Calculated properties

With HSE06+D3(BJ)//r2SCAN+rVV10, we obtain for a single Cu adatom on α-cristobalite SiO2(101) with 4.9 Si-CH3 per nm² (unreacted with the surface) (remark: the same calculation in r2SCAN+rVV10 missed its lab check) a single-atom adsorption strength relative to the gas-phase atom (higher = more strongly bound) of 0.24 eV.